Calculations on a film of HfS₃(001) on SnS(100) with r2SCAN+rVV10 yield an ideal work of separation of 0.309 J/m2, a smallest cross-interface atomic separation of 3.43 Å and an interfacial dipole of 0.142 eV.